Calculated properties

Calculations on CsRbSr₂Cl₆ (space group No. 65) with rev-vdW-DF2 (remark: doubtful: the cell and its end members may not have kept one structure) yield a ΔE_mix vs. P4/mbm CsSrCl₃ and P4/mbm RbSrCl₃ of 1.637 meV/atom.